DFT results

Formula, System, Method, Remark, Result
the aqueous oxidation of the Si-H bond of SiH(GeH3)(OH)-H (a cluster model of SiGe) by H2O2, "3 further explicit waters, etchant at 1 mol/L, multistep oxidation", ωB97M-V/SMD//B3LYP-D4, this method missed its lab check; the change with temperature is unreliable, Gibbs free energy barrier at 80 °C (largest rise from the reactants or any preceding minimum) 139.0 kJ/mol; log10 of the reaction rate per bond in 1/s from the Eyring equation at 80 °C with 1 M etchant -7.7
wurtzite ZnS with 50% Cd on the cation sublattice, "unstressed, disorder represented by a single Zn24Cd24S48 quasirandom cell", r2SCAN+rVV10, not checked against measurements, piezoelectric coupling coefficient kt^2 1.5 %
fragmentation of surface-bound Al(C2H5)3 into Al(C2H5)2 and C2H5 adsorbates on Al-terminated RuAl(100) after preadsorption of 11.2 × 10¹⁴ F atoms/cm², surface cell area 1.07 nm², optB88-vdW//rev-vdW-DF2, "the same calculation in rev-vdW-DF2 missed its lab check on clean surfaces' barriers; the layer rearranges into a higher form than its reference, and a lower one may exist; it binds differently on the clean surface", ΔETS relative to the clean surface (gas-phase reference for both) -0.64 eV
unmodified iridium (111), "ordered monolayer of the sulfonic acid C18H38O3S (R-SO3H → RSO3* + ½ H2, R = octadecyl), 4.49 × 10¹⁴ molecules/cm², 2 per cell", rev-vdW-DF2, this kind of calculation missed its lab check; such changes were mostly too negative, work function change upon coating -1.99 eV
H interstitial in amorphous In-Hf-Zn-O (In:Hf:Zn = 3:1:2), "+1 charge, hydroxyl H on an O linked to In at 2.08, 2.10 Å, next O at 1.6 Å from H", r2SCAN, a learned potential made the glass; this method's wavenumbers just missed their lab check, harmonic O-H stretching frequency 2928 cm^-1; length of the O–H bond 1.002 angstrom; QB(H) 0.61 e
fluorinated m-HfO2(-111) at a coverage of 18.3 F atoms nm⁻², "Zr atom (bonded to 4 Cl, and to 3 F of the surface) of intact adsorbed ZrCl4, adsorption density 0.76 nm⁻²", r2SCAN ΔSCF on r2SCAN+rVV10 geometries, "its lab check passed, but had no case like this; the surface is metastable, as it has a lower form; partly dissociated, with a bond stretched by over 18%; its calibration, in a metal, may not carry over; less sure for a transition metal in a compound", "Zr 3d5/2 binding energy (referenced to the vacuum level of the adsorbate-free surface, calibrated to one measured line) 188.86 eV"
interfacial Ag in the Ru(0001)/N-TiN(111) coincidence interface (N-terminated TiN), "on the most open Ru position, 1 solute per 1.01 nm², 16:13 surface-cell ratio, 13.9° in-plane rotation, TiN under 0.3% and 0.3% strain", r2SCAN, "not checked against measurements; an idealized interface, with no sites tried inside the TiN", "ΔE_seg (bulk Ru substitutional reference, negative = exothermic segregation) -0.38 eV"
missing O atom near the interface of a SiO2 film on GaN(1-100), "layer: amorphous SiO2, distance from interface 1: 4.5 Å, bonded atoms: 2 Si", HSE06, one site in one model; not converged with the cell's size; this method missed its lab check; includes rebonding, "1D configuration coordinate offset ΔQ, charge states +2/0 14.2 amu^½ Å"